{"compound": "amorphous SiO2 with 1.4 × 10¹⁴ free OH groups/cm²", "system": "etch step (*O)3SiF + HF(g) + H2O(g) → (*O)2SiF2 + *OH + H2O(g) (HF breaking the Si-O back bond, with H2O as the proton's relay), Si site with initial bond lengths Si-F 1.58 Å and Si-O 1.62, 1.64, 1.66 Å, breaking the 1.66 Å bond, 1.45 nm² cell", "method": "r²SCAN+rVV10", "remark": "one patch of a glass that a learned potential made; one site of one small amorphous model; the surface is metastable, as it has a lower form; charges from the smooth valence density", "Bader charge of the reacting Si atom at the transition state [e]": 3.25, "Bader charge of the reacting F atom at the transition state [e]": -0.81}
{"compound": "gas-phase reaction AlH3(SMe2) → AlH3 + Me2S", "method": "ωB97M-V//PBE0-D3(BJ)", "remark": "this method missed its lab check", "bond dissociation enthalpy at 298 K [kJ/mol]": 88.1, "Gibbs free energy change of the reaction at 298 K and 1 bar [kJ/mol]": 48, "Gibbs free energy change of the reaction at 500 K and 1 bar [kJ/mol]": 21, "Gibbs free energy change of the reaction at 700 K and 1 bar [kJ/mol]": -5}
{"compound": "gas-phase dissociation Ga(NMe2)⁺ → Ga⁺ + NMe2", "method": "ωB97M-V//ωB97X-D3(BJ)", "remark": "not checked against measurements", "0 K dissociation energy [eV]": 1.61}
{"compound": "hcp Ru(10-10) with a flat, clean surface", "system": "cut with its top layer 0.78 Å above the next, primitive surface cell", "method": "r²SCAN", "outermost interlayer spacing change (+ expansion, − contraction) [%]": -12.5}
{"compound": "ZrO2 (polar orthorhombic, No. 29) doped with Ca and Mo on 3.12% and 3.12% of the cation sites respectively", "system": "fully relaxed Zr30CaMoO64 supercell, one special quasi-random structure", "method": "HSE06", "remark": "not checked against measurements", "a lattice parameter [Å]": 5.306, "b lattice parameter [Å]": 5.065, "lattice parameter c [Å]": 5.096}
{"compound": "4H-SiC", "space_group": "P63mc", "system": "Zn on Si's site, 4H polytype, charge 0, spin 1, on the hexagonal site of Si, about Cs symmetry, nucleus: C with 3 Si at 1.85 to 1.87 Å and 1 Zn at 2.12 Å, with the most spin", "method": "r²SCAN on HSE06 geometries", "net unpaired spin inside the atomic Voronoi polyhedron [electrons]": 0.387}
{"compound": "polar orthorhombic (Pca21) Hf0.5Zr0.5O2 with Sn on 6.25% of the cation sites and uncompensated vacancies on 1.56% of the O sites", "system": "stress-free, one quasi-random Hf15Zr15Sn2O63 cell, single domain, axis 1 the long one and 3 along the polarization as counted from fluorite", "method": "r²SCAN+rVV10", "remark": "not checked against measurements", "piezoelectric modulus e33 [C/m2]": -1.51, "piezoelectric modulus e31 [C/m2]": -1.97, "piezoelectric modulus e32 [C/m2]": -1.81, "piezoelectric modulus e15 [C/m2]": -0.31, "piezoelectric modulus e24 [C/m2]": 0.63}
{"compound": "wurtzite-type Al0.75Sc0.25N containing Zr at 12.5% of cation sites and charge-balancing cation vacancies at 4.17% of cation sites", "system": "σ = 0, Al28Sc12Zr6N48 SQS (one configuration), homogeneous P reversal, wurtzite → h-BN-like → inverted wurtzite", "method": "r²SCAN+rVV10", "remark": "this method missed its lab check; real films switch at far lower fields", "intrinsic coercive field from max. dE/dP along the path, forward switching [MV/cm]": 10.2, "backward intrinsic coercive field (maximum-slope estimate from the switching path) [MV/cm]": 8.8}
{"compound": "amorphous InGaZnO4 with an O vacancy, quenched at a rate of 270 K/ps", "system": "168-atom model no. 2", "method": "HSE06 + transition-state theory with r²SCAN prefactors", "remark": "a learned potential made the glass; not checked against measurements; corrected for the glass's own relaxation", "log10 of the defect diffusivity in cm²/s, charge +2, 100 °C": -20.6, "log10 of the defect diffusivity in cm²/s, charge +2, 200 °C": -15.9, "log10 of the defect diffusivity in cm²/s, charge +2, 300 °C": -13.0, "log10 of the defect diffusivity in cm²/s, charge +2, 400 °C": -11.1}
{"compound": "N on O's site in amorphous In-Ga-Zn oxide (In:Ga:Zn = 3:2:1)", "system": "at an O site originally bonded to In at 2.08 Å, In at 2.13 Å, In at 2.27 Å, Fermi level at the conduction band minimum, against ½N2 and ½O2", "method": "HSE06 (relaxed in HSE06)", "remark": "a learned potential made the glass; not checked against measurements, and a related check on crystals missed; one site in one model", "charged-state formation energy (q = +1) [eV]": 5.12, "charged-state formation energy (q = 0) [eV]": 4.56, "charged-state formation energy (q = -1) [eV]": 3.55}
{"compound": "zircon-type hafnium silicate", "system": "silicon-site zinc", "method": "DD-RSH-CAM", "emission FWHM at room temperature for electron capture in charge state -1 [eV]": 0.76}
{"compound": "adsorbed ruthenium cluster of 6 atoms on clean monoclinic ZrO2(-111)", "system": "lowest-energy structure found, unreacted with the surface", "method": "rev-vdW-DF2", "remark": "the same calculation in r2SCAN+rVV10 missed its lab check", "excess energy per atom relative to the bulk metal [eV]": 2.27, "Eb/n relative to isolated gas-phase atoms (positive = bound) [eV]": 4.89, "fragmentation energy, N → 4 + 2 atoms, both fragments adsorbed [eV]": 3.86, "fragmentation energy, N → 3 + 3 atoms, both fragments adsorbed [eV]": 4.22}
{"compound": "rutile germanium dioxide", "space_group": "P4_2/mnm, no. 136", "system": "germanium-site tungsten, most favourable atomic arrangement for each defect charge", "method": "r²SCAN", "remark": "not checked against measurements", "trap level Et − Ev (2+/+) [eV]": 0.76, "pressure derivative of the (+2/+1) level position above the valence-band maximum [meV/GPa]": -7, "pressure coefficient of EC − ε(+2/+1) [meV/GPa]": 59}
{"compound": "Cd on Sn's site in free-standing monolayer 1T-SnSe2", "method": "r²SCAN+rVV10", "remark": "such values missed their lab check", "acceptor ionization energy (0/-) [eV]": 0.73, "trap depth Ec − Et (0/-) [eV]": 0.37, "ε(0/-1) vs. vacuum [eV]": -5.60, "trap level Et − Ev (-/2-) [eV]": 1.32, "trap depth Ec − Et (-/2-) [eV]": -0.22, "ε(-1/-2) vs. vacuum [eV]": -5.01}
{"compound": "reaction TiCpCl3* → TiCl3* + (Cp)* on Al-terminated γ-TiAl(110)", "method": "RPBE//rev-vdW-DF2", "remark": "may include the slab's own magnetism; DFT didn't follow the whole path; the saddle is mainly another motion than the bond's breaking", "activation energy (Ea) relative to the adsorbed reactant state [eV]": 1.66, "apparent activation energy relative to the gas-phase reactant [eV]": 1.45}
{"compound": "MoCl5 adsorbed on Mo/Si-terminated tetragonal MoSi2(110)", "method": "optB88-vdW//rev-vdW-DF2", "remark": "the same calculation in rev-vdW-DF2 missed its lab check on binding energies", "harmonic free energy of adsorption at 10 Pa and 200 °C [eV]": -4.25, "harmonic free energy of adsorption at 10 Pa and 300 °C [eV]": -3.96, "harmonic free energy of adsorption at 10 Pa and 400 °C [eV]": -3.67}